- Ni2HfGe2 (I4/mmm): revTPSS DOS near E_F (about ±0.4 eV) 0.601 states/eV per atom
- Sc3C2 (R-3c), lutetium substituting for scandium (LuSc), on 1 of 18 sublattice sites: HISS (remark: doubtful: the cells may differ in a second way, such as a distortion that only some of them made, so their differences needn't come from the stated change) DOS near E_F (about ±0.4 eV) 0.378 states/eV per atom
- V2MgO4 (I41/amd), bismuth substituting for magnesium (Bi_Mg), on 1 of 4 sublattice sites: rVV10 (remark: not the ground state) DOS near E_F (about ±0.4 eV) 0.540 states/eV per atom, spin polarization around the Fermi energy 80.20 %, total magnetization of the cell 16.88 Bohr magnetons, largest atomic spin magnetic moment 1.968 Bohr magnetons
- CaAu10Ag2 (P-1), Li substituting for Ag, 1 in 4: HISS (remark: doubtful) DOS near E_F (about ±0.4 eV) 0.211 states/eV per atom
- Cr2NbHf2N5 (R3m), carbon substituting for nitrogen (CN) (next to 3 Hf and 3 Nb), on 1 of 20 sublattice sites: DFT-r2SCAN DOS near E_F (about ±0.4 eV) 0.285 states/eV per atom, spin polarization around the Fermi energy 14.98 %, total magnetization of the cell 21.29 Bohr magnetons, largest atomic spin magnetic moment 2.594 Bohr magnetons
- Co2FeHf3 (P-3m1), neutral cobalt vacancy (VCo) (site 3 of 3), 36-atom supercell: DFT-r2SCAN DOS near E_F (about ±0.4 eV) 0.475 states/eV per atom, spin polarization around the Fermi energy 41.11 %, total magnetization of the cell 10.71 Bohr magnetons, largest atomic spin magnetic moment 1.296 Bohr magnetons
- Sn7Ru2La3 (P2/m), indium substituting for tin (InSn) (site 3 of 4), on 1 of 14 sublattice sites: DFT-HSE06 DOS near E_F (about ±0.4 eV) 0.492 states/eV per atom
- Ga3PtY4 (P1), neutral antisite gallium on the yttrium sublattice (GaY) (next to 3 Ga and 4 Pt), 32-atom supercell: DFT-HSE06 DOS near E_F (about ±0.4 eV) 0.534 states/eV per atom
- Ga2ZnSr2 (C2/m), neutral antisite zinc on the gallium sublattice (ZnGa) (4-fold site), 30-atom supercell: DFT-PBEsol DOS near E_F (about ±0.4 eV) 0.623 states/eV per atom
- InCo4Mn (F-43m), neutral antisite cobalt on the manganese sublattice (CoMn), 24-atom supercell: r2SCAN+rVV10 DOS near E_F (about ±0.4 eV) 0.880 states/eV per atom, spin polarization around the Fermi energy -62.26 %, total magnetization of the cell 41.52 Bohr magnetons, largest atomic spin magnetic moment 3.823 Bohr magnetons
- Hf5Te4 (I4/m), W substituting for Hf (13-fold site), 1 in 15: optPBE-vdW DOS near E_F (about ±0.4 eV) 0.532 states/eV per atom
- AgGa6Sn (P4/mmm), Au substituting for Ag, 1 in 4: DFT-HSE06 DOS near E_F (about ±0.4 eV) 0.322 states/eV per atom
- D022 TaAl3 (I4/mmm), Ni substituting for Ta, 1 in 9: DFT-PBEsol DOS near E_F (about ±0.4 eV) 0.230 states/eV per atom
- PdPt3Y2Ge4 (P-4m2), neutral germanium vacancy (VGe) (site 3 of 3), 30-atom supercell: DFT-r2SCAN DOS near E_F (about ±0.4 eV) 0.455 states/eV per atom
- L12 Pt3Ti (Pm-3m), gold substituting for platinum (AuPt), on 1 of 24 sublattice sites: DFT-r2SCAN DOS near E_F (about ±0.4 eV) 0.833 states/eV per atom
- Cu4PdSc (F-43m): optPBE-vdW DOS near E_F (about ±0.4 eV) 0.547 states/eV per atom